Computed values

formula & symmetry & system & method & remark & result \\
\hline
Ti$_2$TaB$_6$ & P-31m, no. 162 & neutral interstitial H atom, 27-atom cell & GGA-PBEsol & - & density of states within about 0.4 eV of the Fermi level 0.225 states/eV per atom \\
Zr$_3$V$_3$C & Fd-3m, no. 227 & Si substituting for C, 1 in 4 & GGA-PBEsol & - & density of states within about 0.4 eV of the Fermi level 1.219 states/eV per atom \\
HfZrTi3N5 & I4mm & C substituting for N (next to 1 Hf, 4 Ti and 1 Zr), 10% C & r²SCAN & - & density of states within about 0.4 eV of the Fermi level 0.386 states/eV per atom \\
WSi5C5N & P1 & middle pair & HISS & - & density of states within about 0.4 eV of the Fermi level 0.214 states/eV per atom \\
BaIrO5 & P-1 & - & MS-PBEl & - & density of states within about 0.4 eV of the Fermi level 0.596 states/eV per atom \\
Ta3MoSi2C6 & P3m1 & neutral Ta vacancy (site 1 of 3), 48-atom cell & HISS & - & density of states within about 0.4 eV of the Fermi level 0.300 states/eV per atom \\
Ta$_5$Mo$_4$ & P-3m1, no. 164 & vanadium substituting for Ta (site 3 of 3), 1 in 20 & HSE & - & density of states within about 0.4 eV of the Fermi level 0.687 states/eV per atom \\
ZrIBr2 & Cmcm & - & HSE06+D3(BJ) & doubtful: the cells may differ in a second way, such as a distortion that only some of them made, so their differences needn't come from the stated change & density of states within about 0.4 eV of the Fermi level 0.136 states/eV per atom \\
TaNb6Ru7 & P-1 & W substituting for Nb (8-fold site), 1 in 12 & r²SCAN & - & density of states within about 0.4 eV of the Fermi level 0.547 states/eV per atom \\
Mg4AuCu & I422 & - & optB88-vdW & - & density of states within about 0.4 eV of the Fermi level 0.354 states/eV per atom \\
Y$_3$AlO & Pm-3m, no. 221 & Lu substituting for Y, 1 in 24 & optB88-vdW & - & density of states within about 0.4 eV of the Fermi level 0.571 states/eV per atom \\
MgMoFe$_4$ & F-43m, no. 216 & W substituting for Mo, 1 in 4 & LDA & doubtful & density of states within about 0.4 eV of the Fermi level 1.135 states/eV per atom; spin polarisation near the Fermi level -7.88 %; net spin moment of the cell 23.32 μB; largest spin moment on one atom 1.617 μB \\
LaPd$_2$Al$_2$ & P4/nmm, no. 129 & - & HSE & - & density of states within about 0.4 eV of the Fermi level 0.576 states/eV per atom \\
HfRuPtSi$_2$ & I-4m2, no. 119 & neutral Ru antisite on the Pt site, 45-atom cell & GGA-PBEsol & - & density of states within about 0.4 eV of the Fermi level 0.380 states/eV per atom \\
Fe12PtPd3 & Im-3m & - & LDA & - & density of states within about 0.4 eV of the Fermi level 1.514 states/eV per atom; spin polarisation near the Fermi level -10.25 %; largest spin moment on one atom 2.466 μB \\
β-MoB$_2$ & R-3m, no. 166 & Pd substituting for Mo, 12.5% Pd & TM & - & density of states within about 0.4 eV of the Fermi level 0.366 states/eV per atom \\
CrCoGe & P63/mmc & Al substituting for Ge, 1 in 12 & rVV10 & - & density of states within about 0.4 eV of the Fermi level 1.070 states/eV per atom; spin polarisation near the Fermi level 14.32 %; net spin moment of the cell 30.1 μB; largest spin moment on one atom 2.018 μB \\
ordered Hf$_{0.5}$Zr$_{1.5}$N & P-3m1, no. 164 & neutral Zr self-interstitial, 36-atom cell & SOGGA & - & density of states within about 0.4 eV of the Fermi level 0.682 states/eV per atom \\
CuAuSn & I4/mmm & Li substituting for Cu, 1 in 10 & r²SCAN & - & density of states within about 0.4 eV of the Fermi level 0.289 states/eV per atom \\
9R-BaRuO$_3$ & - & - & AM05 & - & density of states within about 0.4 eV of the Fermi level 0.598 states/eV per atom \\
RuCo5 & P-3m1 & Ir substituting for Co (site 4 of 5), 10% Ir & LDA & - & density of states within about 0.4 eV of the Fermi level 1.217 states/eV per atom; spin polarisation near the Fermi level -18.43 %; net spin moment of the cell 13.33 μB; largest spin moment on one atom 1.609 μB \\
HfV$_6$Ga$_6$ & Immm, no. 71 & neutral vanadium vacancy (site 1 of 2), 26-atom cell & HSE & - & density of states within about 0.4 eV of the Fermi level 0.578 states/eV per atom \\
Ga2SnBi2 & I4/mmm & In substituting for Sn, 1 in 5 & LDA & - & density of states within about 0.4 eV of the Fermi level 0.526 states/eV per atom \\
Pt$_7$PdGe$_2$Si$_6$ & Pm, no. 6 & neutral Pt self-interstitial, 32-atom cell & HSEsol & - & density of states within about 0.4 eV of the Fermi level 0.199 states/eV per atom \\